| Formula | Space group | System | Theory | Remark | Result |
|---|---|---|---|---|---|
| CoO<sub>6</sub>Sr<sub>2</sub>V | No. 225 | - | r²SCAN | - | shear modulus (Hill average) 113.6 GPa; Young's modulus (Hill average) 285.2 GPa; elastic constant C11 319.4 GPa; elastic constant C12 131.3 GPa; elastic constant C44 128.9 GPa; Poisson's ratio (Hill average) 0.255 |
| CuHfPt<sub>2</sub> | - | slab cut parallel to the (100) plane, about 8 Å thick ({110} on the underlying tetragonal axes), with Zn for the outermost Cu | HSE06 | - | density of states within about 0.2 eV of the Fermi level 0.664 states/eV per atom |
| FeIr<sub>2</sub>Mg | No. 225 | - | rVV10 | without LO-TO splitting | top optical phonon 336 cm-1 |
| Ge<sub>6</sub>Ti<sub>5</sub>Zr<sub>5</sub> | No. 38 | neutral Ge on the Ti site (GeTi) (8-fold site), 32-atom cell | r2SCAN+SOC | - | density of states within about 0.4 eV of the Fermi level 0.585 states/eV per atom |
| GaLiPtZr(110) surface | No. 216 | 4.4 Å film | PET-OMAD-S+D3(BJ) (machine-learned potential) | - | surface energy 2.25 J/m2 |
| AsFO | No. 4 | Se-for-O substitution (SeO), 12.5% Se | rVV10 | - | mean distance from the doped site to its 2 nearest neighbours 2.469 Å; change in volume per atom 4.088 % |
| SrCa3Ru2Ga2 | Cm | - | r²SCAN | - | mean distance from Sr to its 6 nearest neighbours 3.222 Å; mean distance from Ca to its 6 nearest neighbours 3.103 Å |
| Ca2ZrPd9 | P4/mmm | neutral Pd vacancy (site 3 of 4), 24-atom cell | TM | - | density of states within about 0.4 eV of the Fermi level 0.600 states/eV per atom |
| BrF<sub>3</sub>PdRb<sub>2</sub>(110) surface | No. 38 | 9.0 Å film | r²SCAN | doubtful: the cells may differ in a second way, such as a distortion that only some of them made, so their differences needn't come from the stated change | surface energy 0.27 J/m2 |
| BaCoO<sub>6</sub>Os | No. 149 | neutral missing O atom (VO), 27-atom cell | r²SCAN | doubtful | net spin moment of the cell 1 μB; largest spin moment on one atom 1.054 μB |
| CSc<sub>2</sub> | No. 164 | W-for-Sc substitution (WSc), 1 in 18 | r²SCAN | - | lattice constant a 3.302 Å; lattice constant c 5.573 Å; mean distance from the doped site to its 3 nearest neighbours 2.030 Å; change in volume per atom -2.821 % |
| Sc2TiZn6 | P6/mmm | (10-10) surface, 6.4 Å film | PBEsol | - | surface energy 1.67 J/m2 |
| ORuZr<sub>3</sub> | No. 63 | - | PBEsol | - | lattice constant a 3.268 Å; lattice constant b 11.28 Å; lattice constant c 8.848 Å; density 7.959 g/cm³; mean distance to the nearest neighbour 2.374 Å; shortest distance between two atoms 2.291 Å |
| ferroelectric LiNbO3 | R3c | Pd substituting for Li, 1 in 14 | sX-LDA | - | calculated gap between filled and empty levels 2.112 eV; net spin moment of the cell 1 μB; largest spin moment on one atom 0.859 μB |
| gamma-O<sub>3</sub>W | - | Sn-for-W substitution (SnW) (site 1 of 2), 1 in 8 | PBEsol | doubtful: the cell isn't fully relaxed | substitution energy 6.43 eV |
| AuCa<sub>4</sub>Pt | No. 15 | - | SevenNet-0 (machine-learned potential) | - | lowest optical phonon at the zone centre (negative if imaginary) -46.84 cm⁻¹ |